First-principles data

When HoCuO3 (space group No. 57) is calculated with r2SCAN meta-GGA (remark: 4f levels left out), the calculated band gap E_g is 1.32 eV.

When Ba7Ca5 (space group No. 65) is calculated with r2SCAN meta-GGA, the calculated band gap E_g is 0.00 eV.

When Cr3AlC2 (space group No. 194) is calculated with r2SCAN meta-GGA, the calculated band gap E_g is 0.00 eV.

When RhPd6Au (space group No. 123) is calculated with HSE06 hybrid DFT, the calculated band gap E_g is 0.00 eV.

When Sm3CoGaS7 (space group No. 173) is calculated with HSE06 hybrid DFT (remark: 4f levels left out), the calculated band gap E_g is 1.97 eV.

We ran r2SCAN+rVV10 on SrSn2Sb (space group P4/mmm) and found that its calculated band gap E_g is 0.00 eV.

We ran HSE06 hybrid DFT on CSO3ClF3 (space group No. 14) and found that its calculated band gap E_g is 6.61 eV.

When KH2SCl (space group No. 51) is calculated with HSE06 hybrid DFT, the calculated band gap E_g is 5.66 eV.

When U4Ni11Ga20 (space group No. 12) is calculated with r2SCAN meta-GGA, the calculated band gap E_g is 0.00 eV.

We ran r2SCAN meta-GGA on 2H-LiTaSe2 and found that its calculated band gap E_g is 0.80 eV.

When Cs2CeAg2Te4 (space group No. 12) is calculated with HSE06 hybrid DFT, the calculated band gap E_g is 0.74 eV.

We ran HSE06 hybrid DFT on Sb2Se (space group No. 12) and found that its calculated band gap E_g is 0.00 eV.

When KTlSc2S4 (space group No. 187) is calculated with HSE06 hybrid DFT, the calculated band gap E_g is 2.17 eV.

We ran r2SCAN meta-GGA on Cs2RbRhF6 (space group No. 225) and found that its calculated band gap E_g is 2.80 eV.

We ran HSE06 hybrid DFT on CuAs2O6 (space group No. 12) and found that its calculated band gap E_g is 3.65 eV.

We ran r2SCAN meta-GGA on Ni3GaSn5 (space group No. 12) and found that its calculated band gap E_g is 0.00 eV.

When C7H15B10N (space group No. 2) is calculated with HSE06 hybrid DFT, the calculated band gap E_g is 5.29 eV.

We ran HSE06 hybrid DFT on InCrS3 (space group P21/m) and found that its calculated band gap E_g is 1.64 eV.

We ran HSE06 hybrid DFT on ZrTaVO6 (space group No. 102) and found that its calculated band gap E_g is 3.00 eV.

We ran HSE06 hybrid DFT on Mn4Cr3Se8 (space group No. 166) and found that its calculated band gap E_g is 0.00 eV.

We ran HSE06 hybrid DFT on AgCd3PS6 (space group No. 9) and found that its calculated band gap E_g is 2.59 eV.

When C13H10O5 (space group No. 2) is calculated with HSE06 hybrid DFT, the calculated band gap E_g is 3.85 eV.

When Ba2Au3SnSb4 (space group P-4m2) is calculated with r2SCAN+rVV10, the calculated band gap E_g is 0.00 eV.

We ran HSE06 hybrid DFT on MgPtCm2O6 (space group P21/c) and found that its calculated band gap E_g is 3.81 eV.

We ran HSE06 hybrid DFT on Hf2ON2 (space group P1) and found that its calculated band gap E_g is 3.19 eV.

We ran HSE06 hybrid DFT on Ba6PtAs2N (space group No. 14) and found that its calculated band gap E_g is 0.05 eV.

We ran HSE06 hybrid DFT on Ca6N2Te3 (space group R-3c) and found that its calculated band gap E_g is 2.85 eV.

Experiment gives BaTi4O9 (Pmmn) a band gap of 3.7 eV. We ran HSE06 hybrid DFT on BaTi4O9 (space group Pmmn) and found that its calculated band gap E_g is 4.43 eV.

We ran r2SCAN meta-GGA on Zr2FeNi (space group No. 38) and found that its calculated band gap E_g is 0.00 eV.

We ran HSE06 hybrid DFT on Sr2IrP (space group No. 38) and found that its calculated band gap E_g is 0.00 eV.

When K2LiAgCl4 (space group Imma) is calculated with r2SCAN+rVV10, the calculated band gap E_g is 3.62 eV.

We ran HSE06 hybrid DFT on LiScNpS4 (space group No. 74) and found that its calculated band gap E_g is 2.52 eV.